Computed values

r²SCAN molecular dynamics run on clean Si(100)-p(2×2) (buckled dimers) + 6.8 HCl/nm², recoil ejection of SiCl3 from the surface, single 4.343 eV recoil event, entire SiCl3 fragment knocked perpendicularly away from the surface, initially held by 1 Si–Si bond with its Si atom 1.03 Å lower than the highest atom, lateral cell area 1.18 nm², 0 K finished: perpendicular kinetic energy E⊥ of SiCl3 at 22.79 fs = 3.63 eV, perpendicular kinetic energy E⊥ of SiCl3 at 44.79 fs = 2.67 eV, perpendicular kinetic energy E⊥ of SiCl3 at 73.39 fs = 1.62 eV, perpendicular kinetic energy E⊥ of SiCl3 at 112.99 fs = 0.63 eV, perpendicular kinetic energy E⊥ of SiCl3 at 200.99 fs = 0.11 eV